Simulation summary

[LAK ΔSCF on r2SCAN geometries] amorphous form of InGaZnO4, Ga atom (neighbours O at 1.81, 1.85 and 1.89 Å; H at 1.60 Å; nearest metal Ga at 3.18 Å; 1.6 Å from the defect) at an O vacancy holding two H (charge +2; as one H on metal and a hydroxyl; the missing O was bonded to 1 In, 1 Ga and 1 Zn; nearest metals Ga at 1.8 Å, In at 2.4 Å, Zn at 2.5 Å, Zn at 3.0 Å and Ga at 3.6 Å) (remark: not checked against measurements; a learned potential made the glass; without the cell's charged background, about 0.2 eV higher per unit of positive charge): Ga 2p core-level binding energy shift relative to the Ga average in the defect-free film = 0.42 eV